| compound | case | theory | remark | result |
|---|---|---|---|---|
| HfF4(100) | ligand transfer F* + SiBr4 → Br* + SiFBr3, which hands Br to a top Hf atom (originally bonded to 6 F), 1.52 nm² cell | transition-state theory on r²SCAN+rVV10 | this method missed its lab check on barriers | log10 of the rate of passing over the activation barrier in s⁻¹ per available site, gas reactant at 1 Torr, 150 °C -3.3; log10 of the rate of passing over the activation barrier in s⁻¹ per available site, gas reactant at 1 Torr, 250 °C -2.7; log10 of the rate of passing over the activation barrier in s⁻¹ per available site, gas reactant at 1 Torr, 350 °C -2.3; base-10 logarithm of the forward rate constant in s⁻¹ at 150 °C, with the adsorbed state as the initial state 2.5; base-10 logarithm of the forward rate constant in s⁻¹ at 250 °C, with the adsorbed state as the initial state 4.3; base-10 logarithm of the forward rate constant in s⁻¹ at 350 °C, with the adsorbed state as the initial state 5.5 |
| amorphous In-Ga-Zn oxide (In:Ga:Zn = 3:2:1) | In atom (with a share of the trapped electrons; neighbours O at 2.10, 2.16, 2.25 and 2.35 Å; nearest metal In at 2.94 Å; 1.9 Å from the defect) at an O vacancy with one H 2.4 Å away (charge -1; as H on metal; the missing O was bonded to 1 In, 1 Ga and 2 Zn; the metals nearest to the vacant site are In at 1.7 Å, In at 1.9 Å, Ga at 2.5 Å, In at 2.5 Å and In at 3.4 Å) | LAK ΔSCF on r²SCAN geometries | not checked against measurements; a learned potential made the glass; it may ionize in a larger cell; metals trap two of the electrons, and in HSE06 such forms are almost never as stable as charge +1; without the cell's charged background, about 0.2 eV higher per unit of positive charge | core-electron binding energy shift ΔCEBE of In 3d from the In mean in the defect-free film -0.74 eV |
| PF adsorbed on Al-terminated NiAl(100) | - | rev-vdW-DF2 | some starts fell apart, so it may be short-lived | d(P_ads–Al_surf), shortest 2.48 Å; F-P bond length of the adsorbed species 1.65 Å |
| SiH2I adsorbed on Si-terminated IrSi(011) (axes b < a < c) precovered with 5.1 F per nm² | 1.57 nm² cell | RPBE//rev-vdW-DF2 | the same calculation in rev-vdW-DF2 missed its lab check on clean surfaces; a bond is so stretched that an adsorbate may be little more than its pieces; an adsorbed state may be short-lived | ΔE$_{f}$ (vs. SiH$_{4}$(g), HI(g), H$_{2}$(g)) -1.57 eV |
| Si(100)-(2×1), with one H on each dimer atom | band of the antisymmetric C-H stretch of CH3 bonded to C (12 modes per cell) at the reacting site after the step Si-H* + Hf(NEt2)4 → Si-Hf(NEt2)3* + HNEt2, 1.2 nm² cell | rev-vdW-DF2 | not checked against measurements; the product may have lower forms | I$_{IR}$ per cell (E ⊥ surface) 51 km/mol |
| amorphous GeS2 | reaction Ge-S + HCl → Ge-Cl + H-S of one molecule with one Ge-S bond, at one 2.35 Å bond picked for a low transition state, with the attacked Ge bonded to 2 S, and the leaving S to 2 Ge at an angle of 83° to the bond | r²SCAN on r²SCAN+rVV10 geometries | barely checked against measurements; a learned potential made the glass; probably about 0.2 eV too low, to judge by coupled cluster on molecules; next to no barrier is left with zero-point energy; the attacked bond doesn't fully break | E$_{act}$ with respect to the molecule's most favorable state next to the bond 0.05 eV |
| rutile GeO$_{2}$ | Ir substituting for Ge, net magnetization 1 μB (q = 0), 0 μB (q = -1) | HSE | such values missed their lab check | E(q = 0, R$_{eq}$ of q = -1) − E(q = 0, R$_{eq}$ of q = 0) 0.75 eV; dimensionless Huang–Rhys coupling constant S for the defect relaxing in charge state 0 from its charge -1 geometry 9.2; ħω_eff, charge state q = 0, along the 0/-1 configuration coordinate 75 meV; E(q = -1, R$_{eq}$ of q = 0) − E(q = -1, R$_{eq}$ of q = -1) 0.75 eV; dimensionless Huang–Rhys coupling constant S for the defect relaxing in charge state -1 from its charge 0 geometry 9.2; ħω_eff, charge state q = -1, along the 0/-1 configuration coordinate 75 meV |
| α-In$_{2}$Se$_{3}$-type Al$_{2}$Se$_{3}$ monolayer | coherent polarization switching at fixed lattice, from fourfold-coordinated metal at the bottom and sixfold at the top, s = path length over all atoms | r²SCAN+rVV10 | not checked against measurements | electrostatic potential step ΔV at path length s = 0.28 Å (upper minus lower vacuum) -1.94 V; electrostatic potential step ΔV at path length s = 0.57 Å (upper minus lower vacuum) -1.86 V; electrostatic potential step ΔV at path length s = 0.87 Å (upper minus lower vacuum) -1.72 V; electrostatic potential step ΔV at path length s = 1.18 Å (upper minus lower vacuum) -1.48 V; electrostatic potential step ΔV at path length s = 1.49 Å (upper minus lower vacuum) -1.22 V; electrostatic potential step ΔV at path length s = 1.82 Å (upper minus lower vacuum) -0.88 V |
| O vacancy near the Ge(001)/GeO$_{2}$ boundary (model no. 2) | 1.5 Å into the Ge from interface 1, total charge 0, reaction: Ge-Ge + H2 → Ge-H + H-Ge | HSE | one path at one site in one model; not checked against measurements | energy of the reaction-path starting point relative to the neutral site and H$_{2}$ at infinite separation 0.10 eV; transition-state energy relative to the isolated neutral site and gas-phase H$_{2}$ 2.64 eV |
| ruthenium-doped 2H-WSe$_{2}$ (P63/mmc) at a doping level of 6.7×10²⁰ atoms/cm³ (4.17% W-site substitution) | bulk, neutral dopants in a periodic supercell, pristine r2SCAN+rVV10 lattice constants, C2v site symmetry, SOC neglected | HSE06 on r²SCAN+rVV10 geometries | not checked against measurements; another form is close in energy, and other methods may prefer it; other states lie between the host-like edges | calculated change in E$_{g}$ with doping (host-like valence edge to host-like conduction edge) 0.060 eV; calculated E$_{LUMO}$ − E$_{HOMO}$ of the doped cell over the sampled k-points 0.835 eV |
| CoCl$_{2}$(10$\bar{1}$4) with a single CoCl$_{2}$ unit added | reaction Co* + 2 Cl* + NH3(g) → CoCl2(NH3)(g) at the added Co atom (originally bonded to 4 Cl), surface unit cell of 1.49 nm² | r²SCAN+rVV10 | not checked against measurements | energy of the overall reaction per atom removed 0.18 eV |
| 4H-SiC | C interstitial neighboring Ga substituting for Si, 4H polytype, charge 0, spin 1/2, on the quasi-cubic site of Si, about Cs symmetry, nucleus: C with 4 Si at 1.86 to 1.90 Å, 3.02 Å from the atom with the most spin, mean of 2 alike | HSE | - | A$_{iso}$(¹³C) 11.4 MHz; dipolar ¹³C hyperfine coupling constant T (A∥ = a$_{iso}$ + 2T) 1.90 MHz; Voronoi spin population of the atom 0.018 electrons; spin-up minus spin-down s occupation in the atom's PAW sphere 0.002 electrons; p-orbital spin population in the atom's PAW sphere 0.009 electrons |